Calculated properties

Formula; Space group; Case; Method; Remark; Result
an extra Ag atom in amorphous HfSiO4; -; charge +1, mean over cells; DFT (r2SCAN); a learned potential made the glass; "Bader charge of silver (Ag) at the saddle point of the diffusion hop 0.65 e; total magnetic moment at the transition state of migration 0.0 Bohr magnetons; distance between Ag and the closest neighboring atom in the activated state of migration 2.13 Å; strain energy of the glass at the transition state of migration 0.81 eV"
PtAl2; Fm-3m; free-standing 0.42 nm thick (110) film, 2 atomic layers; DFT (r2SCAN); -; density of states at the Fermi level 0.944 states/(eV atom)
Ni at the Σ11 (332)[1-10] symmetric tilt grain boundary in bcc Mo; -; one solute atom per 0.93 nm²; RPBE; only its sign in r2SCAN was checked against measurements; Rice-Wang change in work of separation per solute atom, solute at its most stable site on either fracture surface (negative if embrittling) 0.05 eV
gaseous Zr(OiPr)4; -; name: tetraisopropoxozirconium; binary-encounter-Bethe (BEB) theory on G0W0 levels//ωB97X-D3(BJ); not checked against measurements; "70 eV total electron ionisation (EI) cross-section 47.4 Å²; 100 eV total electron ionisation (EI) cross-section 46.6 Å²; 200 eV total electron ionisation (EI) cross-section 37.4 Å²; 500 eV total electron ionisation (EI) cross-section 22.2 Å²; 1000 eV total electron ionisation (EI) cross-section 13.5 Å²"
gas-phase ion-pair formation e⁻ + Bi(NMe2) → Bi⁻ + NMe2⁺ (rearranged) + e⁻; -; -; B2GP-PLYP-D3(BJ)//ωB97X-D3(BJ); "not checked against measurements; a ground state's spin is unsure"; thermodynamic threshold (T = 0 K) 6.30 eV
dissociation of adsorbed RhCl(CO)2 into Rh(CO)2* and Cl* on the Al/Rh-terminated (110) surface of RhAl at a Cl precoverage of 5.9 nm⁻²; -; 1.01 nm² cell; harmonic transition-state theory on RPBE//rev-vdW-DF2; "an adsorbed state may be short-lived; the saddle has no imaginary mode on a rigid slab; may be too fast, as any rise to the separated fragments isn't counted"; "log10 of the forward rate coefficient in s⁻¹ at 200 °C 12.3; log10 of the forward rate coefficient in s⁻¹ at 300 °C 12.3; log10 of the forward rate coefficient in s⁻¹ at 400 °C 12.3"
intermediate in the aqueous oxidation of the Si-Si bond of SiF-Si at a corner of a ten-atom cage cut from silicon and capped with H, as on a (111) face (a cluster model of silicon) by peracetic acid with HF; -; "3 further explicit waters, etchant at 1 mol/L, its parts already together, multistep oxidation; at this point: adduct"; ωB97M-V/SMD//B3LYP-D4; -; "Si-Si WBO (bond to leaving group) 0.94; q_IAO(central Si) 0.71 e; IAO atomic charge on the departing Si atom 0.19 e; bond order (Wiberg) of the new Si–O linkage 0.33"
GaN in the flat-layer P6_3/mmc-type hexagonal structure (planarity imposed), with Sr on 16.7% and Sn on 16.7% of cation sites; -; stress-free, one quasi-random Ga32Sr8Sn8N48 cell; DFT (r2SCAN); not checked against measurements; "lattice parameter a 3.504 Å; c 5.010 Å"
interstitial H near the interface of SiO2 on relaxed Si0.25Ge0.75(001); -; 1.0 Å into the amorphous SiO2 from interface 2, bonded to 1 Ge + 1 Si at charge +1, bonded to 1 Si at charge -1, Fermi level at the VBM of Si0.25Ge0.75, against H2 molecules; DFT (r2SCAN); "one site in one model; not checked against measurements"; "formation energy (q = +1) 1.11 eV; formation energy (q = 0) 1.44 eV"
vacancy formed by removing one surface Si atom from Si-terminated C11b MoSi2(001); -; ideal cut, lowest-energy termination; DFT-PBEsol; "the same calculation in r2SCAN missed its lab check on pure metals' adatoms; this ideal face wouldn't be stable in equilibrium"; energy barrier to migration 1.21 eV
amorphous In-Zn oxide (In:Zn = 5:1); -; "In atom (neighbours O at 2.05, 2.08, 2.10, 2.12 and 2.17 Å; nearest metal Zn at 3.13 Å; 2.7 Å from the defect) at an O vacancy (charge +2; the missing O was bonded to 4 In; nearest metals In at 2.3 Å, In at 2.7 Å, In at 2.7 Å, In at 2.8 Å and In at 3.4 Å)"; HSE06 ΔSCF on r²SCAN geometries; "not checked against measurements; a learned potential made the glass; without the cell's charged background, about 0.2 eV higher per unit of positive charge"; In 3d chemical shift in binding energy, referenced to the average of all In sites in the defect-free film -0.03 eV
gaseous InMe(SMe); -; name: (methanethiolato)(methyl)indium; G0W0@ωB97X-D3(BJ)//ωB97X-D3(BJ); not checked against measurements; "vertical ionization energy from occupied level 1 (counted from the HOMO, degenerate levels as one) 7.4 eV; vertical ionization energy from occupied level 2 (counted from the HOMO, degenerate levels as one) 8.8 eV; vertical ionization energy from occupied level 3 (counted from the HOMO, degenerate levels as one) 9.1 eV; vertical ionization energy from occupied level 4 (counted from the HOMO, degenerate levels as one) 9.7 eV; vertical ionization energy from occupied level 5 (counted from the HOMO, degenerate levels as one) 11.3 eV; vertical ionization energy from occupied level 6 (counted from the HOMO, degenerate levels as one) 11.8 eV"